Computed values

| Compound | Space group | System | Functional | Remark | Result |
|---|---|---|---|---|---|
| amorphous Al2O3 with 7.2×10¹⁴ OH/cm² | - | MoOF4 adsorbed on a full inhibitor layer of aniline (bound by aniline + OH* → C6H6N* + H2O; 4.5 per nm²), less one molecule per cell,, supercell area of 1.11 nm² | r2SCAN+rVV10 | not checked against measurements; one patch of a glass that a learned potential made; the adsorbed precursor has a lower state, perhaps behind a barrier; the slab has a lower form | energy change on adsorption of the intact molecule (negative if bound) -1.22 eV |
| surface reaction Rh(cyclo[C(CHCH3)CHCHCHCH])_ads → Rh_ads + cyclo[C(CHCH3)CHCHCHCH]_ads on Rh(111) | - | - | r2SCAN+rVV10//rev-vdW-DF2 | the same calculation in rev-vdW-DF2 missed its lab check; the slab's lower magnetic state isn't used | activation energy (Ea) relative to the adsorbed reactant state 0.34 eV |
| reaction Al(C2H5)(Cp)* → Al(C2H5)* + (Cp)* on Al/Co-terminated CoAl(110) | - | - | optB88-vdW//rev-vdW-DF2 | the same calculation in rev-vdW-DF2 missed its lab check | activation energy (Ea) relative to the adsorbed reactant state 0.40 eV |
| silicon (100) surface, 2×1 dimer reconstruction, with one hydrogen atom on each dimer atom | - | reaction Si-H* + MoOCl4 → Si-(MoOCl4·H)*, supercell area of 1.18 nm² | r2SCAN+rVV10 | not checked against measurements | reaction energy with the products still adsorbed, referenced to the separated reactants -0.46 eV |
| low-cristobalite SiO2(101) with 4.9 single silanol groups per square nanometre | - | reaction O-H* + Hf(NEtMe)4 → O-Hf(NEtMe)3* + HNEtMe (first ligand exchange), surface supercell of 1.63 nm² | RPBE//r2SCAN+rVV10 | not checked against measurements | adsorption energy before reaction, E(adsorbed) − E(separated) 0.51 eV; reaction energy at the most stable site found, from separated reactants to separated products -0.69 eV |
| gas-phase dissociative electron attachment e⁻ + Pt(MeCp)Me → Pt(MeCp) + CH3⁻ | - | - | PBE0-D3(BJ)//ωB97X-D3(BJ) | not checked against measurements; a ground state's spin is unsure | 0 K thermochemical threshold energy 2.82 eV |
| gaseous SbBr2(NH2) | - | name: amidodibromoantimony | ωB97M-V//ωB97X-D3(BJ) | not checked against measurements | vertical ionisation energy (VIE) 9.80 eV; IE_ad 9.21 eV; vertical electron affinity 0.30 eV; AEA 1.83 eV; anion vertical electron detachment energy (VEDE) 3.06 eV |
| 2H-MoS2 | P63/mmc | interstitial Al | r2SCAN+rVV10 with HSE06 band edges | a lower state may be missing | E(2+/+) - E_VBM 0.47 eV; E_CBM - E(2+/+) 1.01 eV |
| WSi2 | I4/mmm, #139 | [100](013) slip, interlayer distance across the slip plane: 2.00 Å | LDA on r2SCAN geometries | not checked against measurements | γ_usf with in-plane atomic positions held fixed and relaxation along the plane normal 3192 mJ/m² |
| Si3N4/Si(001) stack | - | Si atom (bonded to 4 N at 1.71 to 1.81 Å; 2.4 Å from the defect's centre; 1.6 Å into the amorphous Si3N4 from the interface) at interstitial H (charge +1; 1.5 Å into the amorphous Si3N4 from the interface) in a stack | PBEsol ΔSCF on HSE06 geometries | atoms' shifts narrowly missed their lab check; one small model of the interface; a final state kept from drawing electrons into an empty level; the frozen core made Si's shifts 12% too large in test molecules | Si 2p chemical shift relative to the same atom in the absence of the defect 0.82 eV; initial-state part of the defect-induced Si 2p BE shift (same atom, with vs. without the defect) 0.90 eV; final-state relaxation contribution to the Si 2p BE shift vs. the same atom with no defect -0.08 eV |
| Ag interstitial in a-Na2Si2O5 | - | charge state q = +1, electron chemical potential at midgap, average over the cells' most stable sites | PBEsol on r2SCAN geometries | not checked against measurements; a learned potential made the glass | solution energy relative to bulk Ag 1.64 eV; solution energy relative to a free Ag atom -1.45 eV |
| gas-phase reaction Al(CH3CH(CH2)CH3)2(dmap) → AlH(CH3CH(CH2)CH3)(dmap) + CH3C(CH2)CH3 | - | dmap: 1-dimethylamino-2-propoxide | r2SCAN-D4//PBE0-D3(BJ) | the same calculation in ωB97M-V missed its lab check on main-group barriers | enthalpy of activation at 298 K for a single step 154.6 kJ mol⁻¹ |
| SnO2:Sb (P42/mnm, 3.12% of Sn sites, [Sb] = 8.6×10²⁰ cm⁻³) | - | without spin-orbit coupling, periodic arrangement of neutral dopant atoms, undoped bulk r2SCAN cell dimensions | LAK on r2SCAN geometries | not checked against measurements | VBM shift upon doping, with host-core alignment -0.034 eV; Bloch spectral weight of the VB edge 98 %; Sb contribution to the valence band maximum 0.0 %; host-core-aligned shift of the conduction band minimum (CBM) with doping -0.145 eV; band-unfolding weight of the CBM state 98 %; antimony character of the conduction band edge 4.4 % |
| isolated system of one neutral silver atom and one neutral lead atom | - | lowest-energy state found, with respect to the isolated atoms | scalar-relativistic PBE0 | not checked against measurements; lacks spin-orbit coupling, which matters here | interaction energy ΔE_int at 1.2 Å 139.9 eV; interaction energy ΔE_int at 1.3 Å 90.79 eV; interaction energy ΔE_int at 1.4 Å 58.60 eV; interaction energy ΔE_int at 1.5 Å 37.72 eV; interaction energy ΔE_int at 1.6 Å 24.14 eV; interaction energy ΔE_int at 1.8 Å 9.198 eV |
| isolated system of one neutral magnesium atom and one neutral germanium atom | - | lowest-energy state found, with respect to the isolated atoms | scalar-relativistic CCSD(T) | not checked against measurements | interaction energy ΔE_int at 0.5 Å 768.2 eV; interaction energy ΔE_int at 0.6 Å 454.1 eV; interaction energy ΔE_int at 0.7 Å 270.6 eV; interaction energy ΔE_int at 0.8 Å 160.7 eV; interaction energy ΔE_int at 0.9 Å 98.57 eV; interaction energy ΔE_int at 1 Å 63.14 eV |
| exit-channel complex of the gas-phase RuF5 + Zn(C2H5)2 → Ru(C2H5)F4 + Zn(C2H5)F ligand exchange | - | S = 3/2 | ωB97M-V//ωB97X-D3(BJ) (ωB97X-V for some structures) | not checked against measurements; spin-contaminated | relative enthalpy ΔH at 298 K (isolated reactants taken as zero) -326.3 kJ mol⁻¹ |
| gas-phase reaction SnEt4 + H2S → SnEt3(SH) + C2H6 | - | - | PBE0-D3(BJ) | not checked against measurements | ΔrH(298 K) -99.5 kJ mol⁻¹; ΔS_rxn at 298 K and 1 bar 16 J/(mol K) |
| gas-phase reaction Hf(NMe2)3(NEtMe) → Hf(NHMe)(NMe2)3 + C2H4 | - | - | PBE0-D3(BJ) | - | magnitude of the imaginary vibrational frequency at the first-order saddle point 929 cm⁻¹; transition-state C-H bond length (bond being broken) 1.715 Å; transition-state N-C bond length (bond being broken) 1.542 Å; length of the incipient N-H bond at the first-order saddle point 1.146 Å |
| reaction Rh(Me-amd)(CO)2* + H* → Rh(CO)2* + HMe-amd* on Si-terminated MnP-type RhSi(011) (axes b < a < c) | - | HMe-amd: N,N'-dimethylacetamidine, Me-amd: N,N'-dimethylacetamidinate | rev-vdW-DF2 | this method missed its lab check | activation energy relative to the separately adsorbed reactants 0.51 eV |
| scission of surface-bound HCOOH into surface-bound HCO and OH on Mo(110) predosed with O to 10.7 atoms/nm² | - | A = 1.12 nm² | harmonic transition-state theory on r2SCAN+rVV10//rev-vdW-DF2 | the same calculation in rev-vdW-DF2 missed its lab check on clean surfaces' barriers; the layer has a lower arrangement that the search missed; the barrier may be far too high, as the path may not begin at the reactant's lowest pose; counts from the reactant's rearranged layer; the top may be too high, as its layer is in a higher form than the reactant's; any barrier to entering the layer is left out | decadic logarithm of the reactive sticking coefficient at 300 °C in the absence of blocking by the layer -0.7 |
| fcc Ir | Fm-3m | C migration by the interstitial mechanism, path: the lowest for long-range travel | DFT (r2SCAN) | - | migration energy barrier 1.52 eV |
| TiSi2 | Fddd, #70 | Al impurity, Δμi ≤ 0 and vacancy E_f ≥ 0 as the only bounds on the rich limits, no limits from other compounds | optB86b-vdW on r2SCAN geometries | the same calculation in r2SCAN missed its lab check | equilibrium activation energy for diffusion by the Si vacancy mechanism, relative to its most stable site (Ti-rich limit) 2.36 eV; activation energy for Si-vacancy-mediated diffusion at equilibrium under Si-rich conditions, referenced to the most stable site 3.18 eV |
| Al-substituted R3m InGaZnO4 (Zn-site fraction 4%, dopant density 4.9×10²⁰ cm⁻³) | - | crystal with separate Ga and Zn layers, neutral dopants in a periodic supercell, undoped r2SCAN lattice parameters, without SOC | TASK on r2SCAN geometries | the same calculation in HSE06 missed its lab check | c-axis optical effective mass of the undoped host at the same electron density in the rigid-band approximation 0.376 m0; optical effective mass for E ⊥ c (pure host, rigid bands, equal electron count) 0.366 m0 |
| hydroxylated monoclinic HfO2(-111), with 2.3 terminal OH and 2.3 bridging OH per nm² | - | O atom (in CH3O3S; bonded to S; accepting an H bond from O) of the adsorbed product of the step OH* + MeSO3H → O3SMe* + H2O, coverage 0.76 per nm² | HSE06 ΔSCF on r2SCAN+rVV10 geometries | not checked against measurements; the product may have lower forms | O 1s XPS chemical shift from O bound to S in gas-phase methanesulfonic acid (MSA) -1.10 eV |
| Mg-Si co-doped wurtzite Al0.75Sc0.25N with 2.08% Mg and 2.08% Si on the cation sites | - | σ = 0, single SQS configuration, Al34Sc12SiMgN48 | r2SCAN+rVV10 | the same calculation in HSE06 missed its lab check | calculated band gap Eg (counting any defect levels) 3.89 eV |
| polar o-phase (Pca21) ZrO2 (011) film with 8 layers of metal ions and vacuum on both sides | - | polar c axis, 38 Å² surface cell with 2 H2O adsorbed per face and 1 H⁺ moved from the P+ face to the P− face | r2SCAN on r2SCAN+rVV10 geometries | not checked against measurements | surface energy (mean of both faces, relative to the crystal and free H2O at 0 K) 0.26 J m-2; E_form from bulk monoclinic P21/c and free molecular H2O at 0 K 125.9 meV per cation; ΔE_bulk of the parent phase relative to the m-phase (P21/c) 50.0 meV per cation |
| amorphous Ta2O5 with 4.7×10¹⁴ OH/cm² | - | reaction O-H* + Ru(tmm)(CO)3 → O-Ru(CO)3(tmm·H)* (Ru(tmm)(CO)3 = tricarbonyl(trimethylenemethane)ruthenium) at a full inhibitor layer of acetic acid (bound by AcOH + OH* → C2H3O2* + H2O; 3.9 per nm²), less one molecule per cell,, 1.27 nm² supercell, gas pressure 10 Pa | transition-state theory on r2SCAN+rVV10 | not checked against measurements; one patch of a glass that a learned potential made; the product can fall back, so it assumes a further step that takes 1 s; the slab has a lower form; with estimated vibrations | log10 of net reaction events per site per second at 150 °C, disregarding competing reactions -6.1; log10 of net reaction events per site per second at 250 °C, disregarding competing reactions -7.6; log10 of net reaction events per site per second at 350 °C, disregarding competing reactions -8.7 |
| elementary step WBr2* + * → WBr* + Br* on W(110) | - | - | optB88-vdW//rev-vdW-DF2 | the same calculation in rev-vdW-DF2 missed its lab check | activation energy (Ea) relative to the adsorbed reactant state 0.49 eV |
| 3C-SiC:In (F-43m, 1.56% of C sites, [In] = 7.6×10²⁰ cm⁻³) | - | without spin-orbit coupling, periodic arrangement of neutral dopant atoms, undoped bulk r2SCAN cell dimensions | TASK on r2SCAN geometries | not checked against measurements; one dopant per cell can't show mixed charge states | number of free carriers per dopant atom in the host bands 0.00 |
| a-Ga2O3 with interstitial O | - | at a site where it rests at charge 0 as a peroxide ion, with O bonded to Ga at 1.93 Å, Ga at 1.95 Å, and O bonded to Ga at 1.93 Å | hybrid DFT (HSE06) | a learned potential made the glass; not checked against measurements, and a related check on crystals missed; a single hole may be bound too weakly; one site in one model | effective U parameter (correlation energy) -0.42 eV |
| aqueous conversion of [Ta(O2)3(H2O)2]⁻ (distorted dodecahedral, singlet, ligand bound by 6 O) to [Ta(H2O2)(O2)2(OH)2]⁻ (pentagonal bipyramidal, singlet, ligand bound by 4 O and 1 OH, protonated at O and coordinated O) | - | balanced by liquid water; ligand, in any protonation state: peroxide | r2SCAN-D4/SMD//B3LYP-D4 with no outer waters | not checked against measurements | standard Gibbs energy change at 25 °C 8.7 kJ mol⁻¹ |
| H2S adsorbed on bare hexagonal La2O3(0001) | - | associative (non-dissociative) adsorption at 0.83 nm⁻² | RPA+rSE@PBEsol//r2SCAN+rVV10 | not checked against measurements; at best metastable, as a reacted form is lower in r2SCAN+rVV10 | adsorbate binding energy Eb (more negative = stronger binding) -0.39 eV |